First-principles data

formula	space group	system	method	remark	result
Sc₃GaSi	#221	-	rev-vdW-DF2	-	Hill shear modulus 38.64 GPa; polycrystalline Young's modulus (Hill) 95.33 GPa; elastic stiffness constant C11 171.4 GPa; elastic stiffness constant C12 3.76 GPa; elastic stiffness constant C44 21.64 GPa; Hill-averaged Poisson ratio 0.234
GaAlSb2	P3m1	-	PBE	-	volume per atom 30.1 Å³ per atom
KYZr₂O₆	#123	-	HSE06@PBE	-	calculated energy gap 4.59 eV
LaAl₂Ge₂	#164	+1.5% (0001) biaxial strain	PBE+SOC	-	average DOS within approximately ±0.2 eV of the Fermi level 0.357 states/eV per atom
AuSe₂NbO₇	#63	-	MACE-MPA-0+D3(BJ) (machine-learned potential)	-	lowest optical-branch frequency at the BZ center (negative for an imaginary mode) -139.0 1/cm
LaY	#166	-	r²SCAN	-	average DOS within approximately ±0.2 eV of the Fermi level 1.125 states/eV per atom; mean Fermi speed 3.610 10⁵ m/s
SrAlGeH	#156	-	GW (G0W0@PBE)	-	calculated E_g^dir 1.711 eV
gallium antimonide	-	uniaxially strained by -1.5% along [110]	PBE	-	energy difference ΔE with respect to the unstrained lattice 1.575 meV atom⁻¹; uniaxial normal stress (compression negative) -1.115 GPa
MnFeCo₃Pt₃	#47	-	PET-OMat-S (machine-learned potential)	-	Hill shear modulus 113.0 GPa; polycrystalline Young's modulus (Hill) 248.0 GPa
Mn₃RhN	#221	under 6 GPa	LDA	without LO-TO splitting	highest-frequency Γ mode without LO–TO splitting 645 1/cm
MoCrSe6	Pm	at 4.5 GPa	LDA	-	average DOS within approximately ±0.2 eV of the Fermi level 0.375 states/eV per atom
Nb₄VN₅	#139	+3% (100) biaxial strain	PBEsol	-	lattice parameter c 22.44 Å; D_calc 7.780 g/cm^3; nearest-neighbor distance averaged over all atoms 2.148 Å; shortest Nb–neighbor distance in the first coordination shell 2.173 Å; longest Nb–X distance (X = first-shell neighbor) 2.352 Å; ε_⊥ (normal to the (100) plane) -2.572 %
FeNiB₂	#38	-1.2% (001) biaxial strain	PBE	-	net spin moment 0.29 μB per atom
ZrMnAu	C2/m	-1% biaxial strain in the (010) plane	PBEsol	-	average DOS within approximately ±0.2 eV of the Fermi level 0.828 states/eV per atom; spin polarization near E_F 2.77 %; maximum atom-resolved spin moment 3.099 μB; energy difference ΔE with respect to the unstrained lattice 1.503 meV atom⁻¹; mean in-plane stress (negative in compression) -1.209 GPa
MgZn₂O₃	#12	-0.75% (001) biaxial strain	PBEsol	-	energy difference ΔE with respect to the unstrained lattice 1.297 meV atom⁻¹; mean in-plane stress (negative in compression) -2.643 GPa
NbMo	Pm-3m	-	r²SCAN	-	volume per atom 16.7 Å³ per atom